{"compound": "Si vacancy with added 2 H near the interface of SiO2 on the polar faces of 4H-SiC", "system": "0.7 Å from the SiO2/4H-SiC(0001) Si-face interface (interface 1), on the 4H-SiC side", "method": "TASK", "remark": "one site in one model; one charge is only metastable; the passivant doesn't stay bonded at the defect; the defect moves or rebonds away from this site; includes a wider rearrangement of the stack; its depth differs with its charge; a broken-symmetry spin state; the same calculation in HSE06 missed its lab check", "transition level above valence band of 4H-SiC (+4/0) [eV]": -0.61, "transition level above valence band of 4H-SiC (+2/0) [eV]": -1.53}